According to DFT-r2SCAN, a free-standing (110) nanofilm (thickness 1.13 nm) of ZrN (space group Fm-3m, no. 225) (number of atomic layers: 7, T: 300 K, transport axis: [1-10]) (remark: not checked against measurements; magnetic here, unlike the bulk, perhaps spuriously) has a ballistic conductance per unit width for a Fermi level shift of -0.2 eV of 10.5 G₀/nm, a ballistic conductance per unit width for a Fermi level shift of -0.1 eV of 10.4 G₀/nm, a ballistic conductance per unit width for a Fermi level shift of +0.1 eV of 10.8 G₀/nm and a ballistic conductance per unit width for a Fermi level shift of +0.2 eV of 11.3 G₀/nm.
According to PBEsol on rescaled r2SCAN geometries, a free-standing 3.06 nm thick (100) film of RuSi (space group Pm-3m) (21 atomic layers, both faces Si-terminated, 300 K, current along [011]) (remark: not checked against measurements) has a G_ball/W of 18.6 G₀/nm, a ballistic conductance per unit area of 0.473 ×10¹⁵ S/m², a ballistic conductance per unit area relative to bulk of 1.05 and a relative conductivity σ/σ_bulk (constant-τ approximation, same τ for both) of 0.664.
At the DFT-r2SCAN level, a free-standing 0.62 nm thick (110) film of Al2Sc (space group Fd-3m) (5 atomic layers, both faces Al-terminated, 300 K, current along [001]) (remark: not checked against measurements; magnetic here, unlike the bulk, perhaps spuriously; functionals differ widely on its moments) shows a ballistic conductance per unit width for a Fermi level shift of -0.2 eV of 4.76 G₀/nm, a ballistic conductance per unit width for a Fermi level shift of -0.1 eV of 5.32 G₀/nm, a ballistic conductance per unit width for a Fermi level shift of +0.1 eV of 4.77 G₀/nm and a ballistic conductance per unit width for a Fermi level shift of +0.2 eV of 4.02 G₀/nm.
According to PBEsol on rescaled r2SCAN geometries, a free-standing 0.65 nm thick (11-20) film of MoP (space group P-6m2) (4 atomic layers, with 5.6 F atoms/nm² adsorbed in an ordered layer on the top face, 300 K, current along [0001]) (remark: not checked against measurements) has a G_ball/W of 6.19 G₀/nm, a ballistic conductance per unit area of 0.746 ×10¹⁵ S/m², a ballistic conductance per unit area relative to bulk of 0.984, a relative conductivity σ/σ_bulk (constant-τ approximation, same τ for both) of 0.587 and a fraction of the adsorbate-free film's ballistic conductance along the same lattice direction of 1.12.
According to RPBE on rescaled PBEsol geometries, a free-standing (111) nanofilm (thickness 2.2 nm) of Ni (space group Fm-3m, no. 225) (number of atomic layers: 11, T: 300 K, transport axis: [1-21]) (remark: not checked against measurements) has a ballistic conductance per unit width for a Fermi level shift of -0.2 eV of 42.3 G₀/nm, a ballistic conductance per unit width for a Fermi level shift of -0.1 eV of 42.2 G₀/nm, a ballistic conductance per unit width for a Fermi level shift of +0.1 eV of 43.9 G₀/nm and a ballistic conductance per unit width for a Fermi level shift of +0.2 eV of 39.0 G₀/nm.
At the PBEsol + non-self-consistent spin-orbit coupling on rescaled r2SCAN geometries level, a free-standing (110) nanofilm (thickness 0.71 nm) of Al3Zr (space group I4/mmm, no. 139) (D0₂₃ structure, 5 atomic layers, Al-terminated on both faces, 300 K, current along [1-10]) (remark: not checked against measurements) shows a ballistic conductance per unit width for a Fermi level shift of -0.2 eV of 5.06 G₀/nm, a ballistic conductance per unit width for a Fermi level shift of -0.1 eV of 4.88 G₀/nm, a ballistic conductance per unit width for a Fermi level shift of +0.1 eV of 3.13 G₀/nm and a ballistic conductance per unit width for a Fermi level shift of +0.2 eV of 2.37 G₀/nm.
According to DFT-r2SCAN, a free-standing 1.3 nm thick (110) film of Al3Sc (space group Pm-3m) (9 atomic layers, both faces Al-terminated, with 4.2 O atoms/nm² adsorbed in an ordered layer on the top face, 300 K, current along [1-10]) (remark: not checked against measurements) has a G_ball/W of 5.86 G₀/nm, a ballistic conductance per unit area of 0.349 ×10¹⁵ S/m², a ballistic conductance per unit area relative to bulk of 0.611, a relative conductivity σ/σ_bulk (constant-τ approximation, same τ for both) of 0.291 and a fraction of the adsorbate-free film's ballistic conductance along the same lattice direction of 0.818.
According to DFT-r2SCAN, a free-standing (10-10) nanofilm (thickness 1.24 nm) of Ta2N (space group P-3m1, no. 164) (14-layer slab, Ta-terminated on both sides, outermost Ta–Ta interlayer spacing 0.89 Å before relaxation, transport along [0001] at 300 K) (remark: not checked against measurements; magnetic here, unlike the bulk, perhaps spuriously; functionals differ widely on its moments) has a ballistic conductance per unit width for a Fermi level shift of -0.2 eV of 8.96 G₀/nm, a ballistic conductance per unit width for a Fermi level shift of -0.1 eV of 9.44 G₀/nm, a ballistic conductance per unit width for a Fermi level shift of +0.1 eV of 10.6 G₀/nm and a ballistic conductance per unit width for a Fermi level shift of +0.2 eV of 11.0 G₀/nm.
According to PBEsol + non-self-consistent spin-orbit coupling on rescaled r2SCAN geometries, a free-standing 0.61 nm thick (001) film of PdSi (space group Pnma) (8 atomic layers, both faces Si-terminated and cut 0.73 Å above the next Pd layer, 300 K, current along [010]) (remark: not checked against measurements) has a ballistic conductance per unit width for a Fermi level shift of -0.2 eV of 7.14 G₀/nm, a ballistic conductance per unit width for a Fermi level shift of -0.1 eV of 6.75 G₀/nm, a ballistic conductance per unit width for a Fermi level shift of +0.1 eV of 5.67 G₀/nm and a ballistic conductance per unit width for a Fermi level shift of +0.2 eV of 5.59 G₀/nm.
According to DFT-r2SCAN, a free-standing 0.85 nm thick (110) film of AuAl2 (space group Fm-3m) (4 atomic layers, 300 K, current along [1-10]) (remark: not checked against measurements) has a ballistic conductance per unit width for a Fermi level shift of -0.2 eV of 8.68 G₀/nm, a ballistic conductance per unit width for a Fermi level shift of -0.1 eV of 7.28 G₀/nm, a ballistic conductance per unit width for a Fermi level shift of +0.1 eV of 7.69 G₀/nm and a ballistic conductance per unit width for a Fermi level shift of +0.2 eV of 7.53 G₀/nm.
According to DFT-r2SCAN, a free-standing (100) nanofilm (thickness 3.15 nm) of PtAl2 (space group Fm-3m, no. 225) (21-atomic-layer slab, Al termination on both surfaces, 300 K, current ∥ [001]) (remark: not checked against measurements) has a G_ball/W of 31.9 G₀/nm, a ballistic conductance per unit area of 0.785 ×10¹⁵ S/m², a ballistic conductance per unit area relative to bulk of 0.852 and a relative conductivity σ/σ_bulk (constant-τ approximation, same τ for both) of 0.773.
According to PBEsol on rescaled r2SCAN geometries, a free-standing 1.82 nm thick (111) film of OsAl (space group Pm-3m) (21 atomic layers, both faces Al-terminated, 300 K, current along [10-1]) (remark: not checked against measurements) has a ballistic conductance per unit width for a Fermi level shift of -0.2 eV of 21.7 G₀/nm, a ballistic conductance per unit width for a Fermi level shift of -0.1 eV of 20.5 G₀/nm, a ballistic conductance per unit width for a Fermi level shift of +0.1 eV of 19.2 G₀/nm and a ballistic conductance per unit width for a Fermi level shift of +0.2 eV of 17.7 G₀/nm.
At the RPBE on rescaled r2SCAN geometries level, a free-standing 3.06 nm thick (11-20) film of WC (space group P-6m2) (21 atomic layers, 300 K, current along [1-100]) (remark: not checked against measurements; functionals differ widely on its moments) shows a G_ball/W of 10.2 G₀/nm, a ballistic conductance per unit area of 0.257 ×10¹⁵ S/m², a ballistic conductance per unit area relative to bulk of 0.936, a relative conductivity σ/σ_bulk (constant-τ approximation, same τ for both) of 0.743 and a majority-spin ballistic conductance fraction G_maj/(G_maj + G_min) of 53 %.
At the DFT-r2SCAN level, a free-standing (010) nanofilm (thickness 3.89 nm) of HfSi2 (space group Cmcm, no. 63) ([100] transport at 300 K, 26 atomic layers, two Si-terminated surfaces with an as-cut outer Si–Hf interlayer distance of 2.10 Å) (remark: not checked against measurements) shows a ballistic conductance per unit width for a Fermi level shift of -0.2 eV of 17.2 G₀/nm, a ballistic conductance per unit width for a Fermi level shift of -0.1 eV of 16.8 G₀/nm, a ballistic conductance per unit width for a Fermi level shift of +0.1 eV of 18.0 G₀/nm and a ballistic conductance per unit width for a Fermi level shift of +0.2 eV of 20.4 G₀/nm.
According to PBEsol on rescaled r2SCAN geometries, a free-standing (01-12) nanofilm (thickness 0.42 nm) of Pt2Al3 (space group P-3m1, no. 164) (number of atomic layers: 6, T: 300 K, transport axis: [01-1-1]) (remark: not checked against measurements) has a G_ball/W of 2.80 G₀/nm, a ballistic conductance per unit area of 0.514 ×10¹⁵ S/m², a ballistic conductance per unit area relative to bulk of 1.15 and a relative conductivity σ/σ_bulk (constant-τ approximation, same τ for both) of 0.631.
At the DFT-r2SCAN level, a free-standing (100) nanofilm (thickness 0.8 nm) of CuAl2 (space group I4/mcm, no. 140) (8 atomic layers, Al termination on both faces, as-cut d12 = 1.09 Å to the subsurface Al layer, ordered H overlayer on the top face, coverage 3.5 atoms nm⁻², T = 300 K, I ∥ [001]) (remark: not checked against measurements) shows a ballistic conductance per unit width for a Fermi level shift of -0.2 eV of 7.62 G₀/nm, a ballistic conductance per unit width for a Fermi level shift of -0.1 eV of 7.40 G₀/nm, a ballistic conductance per unit width for a Fermi level shift of +0.1 eV of 6.77 G₀/nm and a ballistic conductance per unit width for a Fermi level shift of +0.2 eV of 6.84 G₀/nm.
At the RPBE on rescaled r2SCAN geometries level, a free-standing (0001) nanofilm (thickness 0.72 nm) of TaN (space group P-6m2, no. 187) (thickness 5 atomic layers, two Ta-terminated surfaces, plus an ordered top-side H adlayer, areal density 6.7 at./nm², T = 300 K, I ∥ [1-100]) (remark: not checked against measurements; functionals differ widely on its moments) shows a ballistic conductance per unit width for a Fermi level shift of -0.2 eV of 6.49 G₀/nm, a ballistic conductance per unit width for a Fermi level shift of -0.1 eV of 5.66 G₀/nm, a ballistic conductance per unit width for a Fermi level shift of +0.1 eV of 3.82 G₀/nm and a ballistic conductance per unit width for a Fermi level shift of +0.2 eV of 3.23 G₀/nm.
At the PBEsol + non-self-consistent spin-orbit coupling on rescaled r2SCAN geometries level, a free-standing 0.69 nm thick (100) film of NbAs (space group I41md) (4 atomic layers, with 2.4 F atoms/nm² adsorbed in an ordered layer on the top face, 300 K, current along [010]) (remark: not checked against measurements; a slightly lower magnetic state may exist) shows a ballistic conductance per unit width for a Fermi level shift of -0.2 eV of 3.82 G₀/nm, a ballistic conductance per unit width for a Fermi level shift of -0.1 eV of 2.99 G₀/nm, a ballistic conductance per unit width for a Fermi level shift of +0.1 eV of 3.40 G₀/nm and a ballistic conductance per unit width for a Fermi level shift of +0.2 eV of 2.94 G₀/nm.
According to RPBE on rescaled r2SCAN geometries, a free-standing (001) nanofilm (thickness 0.71 nm) of Ru2Al3 (space group I4/mmm, no. 139) ([010] transport at 300 K, 5 atomic layers, two Al-terminated surfaces with an as-cut outer Al–Ru interlayer distance of 1.26 Å) (remark: not checked against measurements) has a ballistic conductance per unit width for a Fermi level shift of -0.2 eV of 5.70 G₀/nm, a ballistic conductance per unit width for a Fermi level shift of -0.1 eV of 4.94 G₀/nm, a ballistic conductance per unit width for a Fermi level shift of +0.1 eV of 4.26 G₀/nm and a ballistic conductance per unit width for a Fermi level shift of +0.2 eV of 4.04 G₀/nm.
At the PBEsol on rescaled r2SCAN geometries level, a free-standing (110) nanofilm (thickness 0.21 nm) of OsSi (space group Pm-3m, no. 221) (1 monolayer, 300 K, transport along [1-10]) (remark: not checked against measurements) shows a ballistic conductance per unit width for a Fermi level shift of -0.2 eV of 5.00 G₀/nm, a ballistic conductance per unit width for a Fermi level shift of -0.1 eV of 4.58 G₀/nm, a ballistic conductance per unit width for a Fermi level shift of +0.1 eV of 3.90 G₀/nm and a ballistic conductance per unit width for a Fermi level shift of +0.2 eV of 3.71 G₀/nm.
At the DFT-r2SCAN level, a free-standing (010) nanofilm (thickness 0.77 nm) of RhSi (space group Pnma, no. 62) (number of atomic layers: 5, T: 300 K, transport axis: [100]) (remark: not checked against measurements; magnetic here, unlike the bulk, perhaps spuriously; functionals differ widely on its moments) shows a ballistic conductance per unit width for a Fermi level shift of -0.2 eV of 3.23 G₀/nm, a ballistic conductance per unit width for a Fermi level shift of -0.1 eV of 2.88 G₀/nm, a ballistic conductance per unit width for a Fermi level shift of +0.1 eV of 3.62 G₀/nm and a ballistic conductance per unit width for a Fermi level shift of +0.2 eV of 3.74 G₀/nm.
According to PBEsol on rescaled r2SCAN geometries, a free-standing 1.24 nm thick (111) film of NiSi2 (space group Fm-3m) (12 atomic layers, both faces Si-terminated and cut 0.78 Å above the next Ni layer, with 8 N atoms/nm² adsorbed in an ordered layer on the top face, 300 K, current along [10-1]) (remark: not checked against measurements) has a ballistic conductance per unit width for a Fermi level shift of -0.2 eV of 5.96 G₀/nm, a ballistic conductance per unit width for a Fermi level shift of -0.1 eV of 5.82 G₀/nm, a ballistic conductance per unit width for a Fermi level shift of +0.1 eV of 6.05 G₀/nm and a ballistic conductance per unit width for a Fermi level shift of +0.2 eV of 7.09 G₀/nm.
At the DFT-r2SCAN level, a free-standing 0.41 nm thick (11-20) film of Cu2Al3 (space group P-3m1) (2 atomic layers, 300 K, current along [0001]) (remark: not checked against measurements) shows a ballistic conductance per unit width for a Fermi level shift of -0.2 eV of 3.60 G₀/nm, a ballistic conductance per unit width for a Fermi level shift of -0.1 eV of 3.60 G₀/nm, a ballistic conductance per unit width for a Fermi level shift of +0.1 eV of 3.65 G₀/nm and a ballistic conductance per unit width for a Fermi level shift of +0.2 eV of 3.64 G₀/nm.
According to PBEsol + non-self-consistent spin-orbit coupling on rescaled r2SCAN geometries, a free-standing 1.17 nm thick (001) film of TaAs (space group I41md) (8 atomic layers, unlike faces with the top one Ta-terminated, with 8.4 F atoms/nm² adsorbed in an ordered layer on the top face, 300 K, current along the less conductive in-plane <100> axis) (remark: not checked against measurements) has a ballistic conductance per unit width for a Fermi level shift of -0.2 eV of 4.77 G₀/nm, a ballistic conductance per unit width for a Fermi level shift of -0.1 eV of 4.50 G₀/nm, a ballistic conductance per unit width for a Fermi level shift of +0.1 eV of 3.83 G₀/nm and a ballistic conductance per unit width for a Fermi level shift of +0.2 eV of 4.67 G₀/nm.